First-principles data

optB88-vdW//rev-vdW-DF2 predicts that on Ru(0001), the step BHOC(CH3)(CHC(CH3)(O))(a) → acac(a) + BH(a) (acac: acetylacetonate) (remark: the same calculation in rev-vdW-DF2 missed its lab check) has an intrinsic activation energy of the surface step, from the adsorbed reactant of 1.27 eV.

r²SCAN+rVV10//rev-vdW-DF2 predicts that the H-transfer step from adsorbed Mo(CH2CHCHCH2)2 to the Mo(110) surface, Mo(CH2CHCHCH2)2* → Mo(CH2CHCHCH2)(CH2CHCCH2)* + H* (remark: the same calculation in rev-vdW-DF2 missed its lab check; the barrier may be far too high, as the path may not begin at the reactant's lowest pose) has an intrinsic activation energy of the surface step, from the adsorbed reactant of 1.01 eV.